First-principles data

With DFT (r2SCAN), we obtain for a neutral O vacancy in InB3O6 (space group C2) a change of the net moment by a vacancy of 0.00 μB.
Calculations on a neutral vacancy on the Te sublattice (VTe) in tetragonal CdTl<sub>2</sub>GeTe<sub>4</sub> (space group I-42m, No. 121) with r2SCAN+rVV10 yield a change of the net moment by a vacancy of 0.00 μB.
Calculations on a neutral vacancy on the Se sublattice (VSe) in orthorhombic CuGd<sub>2</sub>RbSe<sub>4</sub> (space group Cmcm, No. 63) with r2SCAN+rVV10 yield a change of the net moment by a vacancy of 0.00 μB.
Calculations on a neutral vacancy on the S sublattice (VS) in orthorhombic HfSr<sub>2</sub>S<sub>4</sub> (space group Pbam, No. 55) with DFT (r2SCAN) yield a change of the net moment by a vacancy of 1.53 μB.